DFT results

| Compound | Case | Functional | Remark | Mean optical dielectric constant |
|---|---|---|---|---|
| Y-doped polar orthorhombic Hf0.75Zr0.25O2 (Pca2₁) with Y on 12.5% of cation sites and charge-compensating vacancies on 3.12% of O sites | zero external stress, random alloy modelled by one Hf21Zr7Y4O62 SQS | DFT-PBEsol | not checked against measurements | 5.05 |
| tetragonal (P42/nmc) ZrO2 with Pr on 12.5% of the cation sites and compensating vacancies on 3.12% of the O sites | stress-free, one quasi-random Zr28Pr4O62 cell | r²SCAN+rVV10 | not checked against measurements | 5.00 |
| N-doped tetragonal (P42/nmc) HfO2 with N on 3.12% of anion sites and charge-compensating O vacancies on 1.56% of O sites | coherent with the polar phase's (001) plane at 0% biaxial strain, in its own energetically preferred orientation, Hf32O61N2 simulation cell | DFT (LDA) | not checked against measurements; the tetragonal cell is distorted, and is tetragonal only on average | 5.24 |
| t-phase HfO2 (space group P42/nmc) with 3.12 cation% Ca and 3.12 cation% W | zero external stress, random alloy modelled by one Hf30CaWO64 SQS | r²SCAN+rVV10 | not checked against measurements; the tetragonal cell is distorted, and is tetragonal only on average | 4.77 |